compound & space group & case & measured & functional & remark & EA [eV] \\
\hline
RhSbS3 & - & sheet & - & HSE06+SOC & - & 4.50 \\
Mg2CdN2 & I4/mmm & (110) surface, 4.4 Å film & - & PBEsol & - & 3.67 \\
Pb2GeBr6 & P-31m & two-dimensional structure, 4 layers & - & HSE03 & - & 3.79 \\
(010)-oriented Y2SSe2 surface & Immm & 11.2 Å film & - & HSE06 & - & 3.81 \\
(010)-oriented MgCd2Zn2S5 surface & Cm & 3.9 Å film & - & r²SCAN & - & 3.35 \\
lutetium oxybromide & - & two-dimensional structure & - & HSE06 & - & 2.83 \\
magnesium metagermanate & P21/m & two-dimensional structure, 2 layers & - & PBEsol+D3(BJ) & - & 4.31 \\
YInSe3 & P3m1 & two-dimensional structure, 1 layer & - & HSE06+D3(BJ) & doubtful & 6.27 \\
(10-11)-oriented hexagonal lanthana surface & - & 8.9 Å film & La2O3 (P-3m1): electron affinity = 1.9 eV & rSCAN & - & 0.81 \\
KAsF6 & C2/m & (010) surface, 11.5 Å film & - & WC & - & 3.57 \\
(11-20)-oriented Sc2CSe surface & R3m & 5.6 Å film & - & PBEsol & - & 2.84 \\
(10-10)-oriented SrSn2Se3 surface & P-3m1 & 14.8 Å film & - & r²SCAN & - & 3.99 \\